Computed values

formula & space group & theory & remark & formation energy [eV per atom] \\
\hline
Ir2Si & Pnma & hybrid DFT (HSE06) & doubtful: it includes the strain energy of another functional's geometry & -0.62 \\
PbSr$_4$S$_5$ & I4/m, No. 87 & hybrid DFT (HSE06) & - & -1.96 \\
VRb$_2$Se$_5$ & C2, No. 5 & r2SCAN+rVV10 & not the ground state; doubtful: it includes the strain energy of another functional's geometry & -0.90 \\
AlInAg$_6$ & R$\bar{3}$, No. 148 & MACE-MPA-0 (machine-learned potential) & - & 0.00 \\
SrNi2Ga2 & P4/nmm & DFT (r2SCAN) & - & -0.39 \\
Mo$_3$Ta$_3$C$_4$ & P4mm, No. 99 & hybrid DFT (HSE06) & doubtful: it includes the strain energy of another functional's geometry & -0.36 \\
MgTl2SiTeSe3 & Cm & PET-OMat-S (machine-learned potential) & - & -0.60 \\
Rb3O4F & I4/mmm & DFT (LDA) & - & -1.43 \\